DFT results

According to HISS, MgAg$_2$SiS$_4$ in I$\bar{4}$ has a CBM effective mass of 0.26 m_e.
According to r2SCAN+D3(BJ), Bi$_2$Sb$_2$S$_2$TeSe$_3$ in Cm has a CBM effective mass of 0.39 m_e.
At the r2SCAN+D3(BJ)-ATM level, WSeCl$_4$ in P$\bar{1}$ (remark: doubtful) shows a CBM effective mass of 3.10 m_e.
At the HSEsol level, Mg$_2$HgZn$_3$Te$_6$ in P3m1 shows a CBM effective mass of 0.11 m_e.
According to DFT (r2SCAN), SrLuCuSe$_2$S in Cmc2$_1$ has a CBM effective mass of 0.60 m_e.
At the hybrid DFT (HSE06) level, Pb4SSe2Te in R3m (remark: doubtful) shows a CBM effective mass of 0.15 m_e.
At the DFT (LDA) level, TaRuAs in F$\bar{4}$3m shows a CBM effective mass of 0.22 m_e.
According to DFT (PBEsol), K$_2$Tl$_2$Se$_3$S in Fmm2 (remark: doubtful) has a CBM effective mass of 0.35 m_e.
According to HSE06+D3(BJ), Ba$_3$SrTe$_2$Br$_4$ in Pm (remark: doubtful) has a CBM effective mass of 0.57 m_e.
According to rVV10, W$_3$MoSO$_7$ in Pm has a CBM effective mass of 0.59 m_e.
At the DFT (LDA) level, Sr2BaPbS4 in P2/m shows a CBM effective mass of 0.43 m_e.
At the DFT (r2SCAN) level, K$_2$N$_3$Br in P4/mbm shows a CBM effective mass of 0.75 m_e.
At the PBEsol+D3(BJ) level, BaPb$_2$Br$_5$Cl in Cm shows a CBM effective mass of 0.76 m_e.
According to TM, Al$_3$P$_2$As in P6$_3$mc has a CBM effective mass of 0.35 m_e.
According to DFT (r2SCAN), Ga$_6$AlAsSb$_6$ in Imm2 has a CBM effective mass of 0.04 m_e.
At the LAK level, Ra$_2$SrBr$_6$ in P$\bar{6}$2m shows a CBM effective mass of 0.46 m_e.
At the rVV10 level, Bi$_4$Te$_4$I$_3$Cl in Cm shows a CBM effective mass of 0.25 m_e.
At the DFT (LDA) level, Ca$_3$AsF$_3$ in P2$_1$/m shows a CBM effective mass of 0.37 m_e.
According to AM05, Rb$_2$HfBrI$_5$ in I4mm (remark: doubtful) has a CBM effective mass of 1.08 m_e.
At the MGGAC level, AgBS2 in I-42d shows a CBM effective mass of 0.37 m_e.
According to DFT (r2SCAN), Th$_4$N$_4$BrCl$_3$ in I4mm has a CBM effective mass of 0.71 m_e.
At the rSCAN level, LiScSe2 in P-3m1 shows a CBM effective mass of 0.65 m_e.
According to DFT (r2SCAN), LiInP in P-3m1 has a CBM effective mass of 0.35 m_e.
At the DFT (r2SCAN) level, ordered Zn$_{0.5}$Cd$_{0.5}$O$_2$ in P2$_1$/c (remark: doubtful) shows a CBM effective mass of 1.36 m_e.
According to DFT (r2SCAN), BeZn$_4$Te$_5$ in R3m has a CBM effective mass of 0.13 m_e.
According to r2SCAN+D3(BJ), Sn$_2$CN$_4$ in Aea2 has a CBM effective mass of 0.54 m_e.
At the hybrid DFT (HSE06) level, Pb$_3$GeO$_8$ in R$\bar{3}$ shows a CBM effective mass of 0.10 m_e.
At the DFT (PBEsol) level, K2In2Si3GeO12 in P1 shows a CBM effective mass of 0.40 m_e.
According to hybrid DFT (HSE06), TaV$_2$MoO$_6$ in R3 (remark: doubtful) has a CBM effective mass of 1.20 m_e.
At the MS-B86bl level, ScKTe2 in P-421m shows a CBM effective mass of 0.53 m_e.
According to DFT (PBEsol), CsRbKIrBr$_6$ in F$\bar{4}$3m has a CBM effective mass of 0.57 m_e.
According to r2SCAN+SOC, NaAg$_2$ScCl$_6$ in R3 (remark: doubtful) has a CBM effective mass of 3.01 m_e.